DFT results

| formula | symmetry | theory | average volume per atom [Å^3/atom] |
|---|---|---|---|
| La8As3NS3 | R-3m, #166 | GAM | 29 |